Simulation summary

compound & space group & functional & remark & formation energy [eV per atom] & experiment \\
\hline
CoPd$_4$Zn & P4/mmm & r2SCAN meta-GGA & doubtful: the cell isn't fully relaxed & -0.2 & - \\
InGa$_3$PNBi$_2$ & Pmm2 & DFT (PBEsol) & - & 0.0 & - \\
Rb2PbBr4 & C2/m & PET-MAD-S 1.6 (machine-learned potential) & doubtful: it relaxed to a cell whose proportions differ from the given one's by over 8% & -1.7 & - \\
SnS$_2$ & Fd$\bar{3}$m & SevenNet-l3i5 (machine-learned potential) & - & -0.4 & SnS2 (berndtite, P-3m1): formation enthalpy -149.8 kJ/mol, or -0.5175 eV/atom (298 K) \\